Computed values

crystal & symmetry & theory & result \\
\hline
ZrCs$_{4}$Se$_{4}$ & P$\bar{4}$2$_{1}$c & GGA-PBE & density 3.83 g cm⁻³; energy of cohesion 3.49 eV per atom \\
MnHg$_{3}$S$_{2}$F$_{6}$ & P$\bar{3}$m1 & r2SCAN+rVV10 fit to orders, mean field & molecular-field Néel point (fit to ordered spin states) 3 K \\